Simulation summary

CuAu-ordered Ga$_2$AsP was studied in PBE (remark: doubtful: it includes the strain energy of another functional's geometry), where its mixing energy relative to GaAs and GaP in the F-43m structure equals 8.911 meV atom⁻¹.
Within RPBE, Ga$_4$As$_3$P (space group P-43m) (remark: doubtful: it includes the strain energy of another functional's geometry) is found to have a mixing energy relative to GaAs and GaP in the F-43m structure of 6.829 meV atom⁻¹.